First-principles data

[r²SCAN+rVV10] LaCu4PO (Cmcm): formation energy = -1.1 eV/atom